Calculations on LaPdAg<sub>4</sub> (F-43m, #216) with DFT-r2SCAN yield an unscreened free-electron (Drude) plasma energy of 4.03 eV, an energy of the lowest plasmon mode of 9.74 eV, a −Re(ε)/Im(ε) at a wavelength of 633 nm of 0.45, a solar absorptance of an opaque sample of 40 %, a VLT (10 nm film) of 35 % and an average interband ε₂ between 800 and 2500 nm of 37.